Simulation summary

[HSE12s] Hf3Ti4N7 (I4mm), C substituting for N (site 1 of 7), 7.14% C: density of states within about 0.4 eV of the Fermi level = 0.296 states/eV per atom
[WC] ZnCdMgSe₂S (C2): hole mass (harmonic mean over directions) = 0.335 m_e
[r2SCAN+D3(BJ)] SnCu₂Br₆ (R-3), isolated sheet, 3-layer stack: ionization energy = 5.97 eV
[DFT (PBEsol)] Sn₂IrCoMg₂ (P-4m2): bulk modulus = 87 GPa